First-principles data

## La₂AlInO₆ in R3̄, #148
HSE06 hybrid DFT results
calculated energy band gap: 5.9 eV

## Ti6Mo3WAl2 in I4mm
r2SCAN meta-GGA results
ΔE_f: -0.2 eV atom⁻¹

## CIN in R3m, #160, external pressure of 2 GPa
HSE06+D3 results
unit-cell parameter a: 6.405 angstrom
cell length c: 5.779 angstrom
ρ: 3.710 g/cm^3
mean nearest-neighbour distance: 1.437 angstrom
shortest C–neighbor distance in the first coordination shell: 1.157 angstrom
distance from carbon to the furthest atom in its first coordination sphere: 1.157 angstrom
measured: CIN (hexagonal, R3m) at ambient pressure: a = 6.87, c = 6.02 Å

## Si₂CGe in I4̄2d, #122, (001)-plane biaxial strain: -2.25%, cell clamped out of plane
HSE06 hybrid DFT results
calculated smallest direct gap: 1.256 eV

## PtCuPTe₂ in Cmc2₁, #36
r2SCAN+SOC results
calculated energy band gap: 0.0 eV

## ordered Sn₀.₁₂₅Si₀.₃₇₅Ge₀.₅ in Pm, #6
GFN1-xTB (tight binding) results
V/N: 24 A^3/atom

## Cu2InAlS4 in I-42m
HSE06 hybrid DFT results
remark: without LO-TO splitting
top zone-centre optical mode: 454 cm^-1

## CsNa₂Bi in Pmmn, #59
DFT (PBEsol) results
ΔE_f: -0.4 eV atom⁻¹

## rock-salt PbSe in Fm-3m, +1.8% shear strain between [001] and [110]
HSE06 hybrid DFT results
calculated smallest direct gap: 0.775 eV
energy difference ΔE with respect to the unstrained lattice: 0.565 meV/atom
stress in shear: 0.342 GPa
measured: unstrained PbSe (rocksalt, Fm-3m): smallest direct gap 0.29 eV (300 K)

## rubidium tetrachlorozincate in I4/mmm, #139
vdW-DF-cx results
isotropic shear modulus μ (Hill approximation): 12.12 GPa
aggregate Young's modulus Y (VRH): 31.68 GPa
elastic constant C11: 53.58 GPa
elastic constant C12: 11.53 GPa
elastic constant C13: 15.78 GPa

## FeRuIr₆ in Cmmm, #65
HISS results
remark: not the ground state
net spin moment: 0.6 μB per atom

## Mg₂PtRhCu₄ in I4/mmm, #139
vdW-DF-cx results
DOS near E_F (about ±0.2 eV): 0.300 states/eV per atom

## HfTa2VC3 in R3m
HSE06 hybrid DFT results
calculated energy band gap: 0.0 eV

## Li₂ZnSiS₄ in I4̄2m, #121
vdW-DF2 results
remark: without LO-TO splitting
top zone-centre optical mode: 480 cm^-1

## MgSc₂GeN₄ in I4̄2m, #121
r2SCAN+D3(BJ) results
hole eff. mass (directional harmonic avg.): 3.924 m_e

## ordered MgSb₁.₅As₀.₅ in C2, #5
HSE06 hybrid DFT results
V/N: 29 A^3/atom